DFT results

Compound & Case & Functional & Remark & Result \\
\hline
monoclinic ZrO2(-111) hydroxylated to 4.5 bridged OH groups/nm² & Cl atom (bonded to Al, and to Zr of the surface; accepting an H bond from O) of intact adsorbed AlMe2Cl, coverage = 0.75/nm2 & r²SCAN+rVV10 & partly dissociated, with a bond stretched by over 18%; a bond of the surface opens & Cl-Al bond distance 2.61 Å; r(Cl_ads–Zr_surf) 2.74 Å; H-bond distance as acceptor, measured to the H on the donor O 2.26 Å; z coordinate relative to the highest non-hydrogen atom of the slab without adsorbate 1.1 Å \\
loss of H⁺ from [Y(C3H2O4)(H2O)5]⁺ to give [Y(C3H2O4)(OH)(H2O)4] in water & ligand, in any protonation state: malonate & PBE0-D3(BJ)/SMD//B3LYP-D4 with 12 explicit outer waters & the same calculation in ωB97M-V/SMD missed its lab check; the method's mean absolute error on like measurements is 2.2 log units & pKa value at 25 °C 8.0 \\